{"compound": "PbBi2Se4", "system": "isolated sheet", "method": "PBE+SOC", "electron affinity χ [eV]": 5.30}
{"compound": "BiSBr", "system": "sheet", "method": "PW91", "electron affinity χ [eV]": 5.12}
{"compound": "germanium(II) telluride", "system": "isolated sheet, biaxially strained in plane by -3%", "method": "DFT-PBEsol", "electron affinity χ [eV]": 3.53}
{"compound": "WSSe", "system": "isolated sheet, biaxially strained in plane by +1.5%", "method": "rSCAN", "remark": "doubtful", "electron affinity χ [eV]": 3.81}
{"compound": "HgNbSeS2", "system": "isolated sheet", "method": "DFT-PBE", "electron affinity χ [eV]": 4.59}
{"compound": "PtSe2", "system": "sheet, +2% biaxial strain in its plane", "method": "RPBE", "electron affinity χ [eV]": 4.37}
{"compound": "W2S3Se", "system": "isolated sheet, uniaxially strained in-plane by -0.5%, normal to a shortest lattice vector", "method": "DFT-PBEsol", "remark": "doubtful", "electron affinity χ [eV]": 3.51}
{"compound": "Hf2SnTiS8", "system": "isolated sheet", "method": "DFT-r2SCAN", "electron affinity χ [eV]": 5.74}